compound; symmetry; method; result
Cu2Mn3VP6O24; P1; r2SCAN+U; maximum sphere-projected spin moment 3.28 μB
PdNiGe2; P2_1/m; r2SCAN meta-GGA; formation energy per atom -0.33 eV atom⁻¹
WV2Ti; F-43m; r2SCAN meta-GGA; density of states at the Fermi level 0.93 per eV per atom
ZnCdTe2; I-42d; r2SCAN+rVV10; electron band mass 0.11 m_e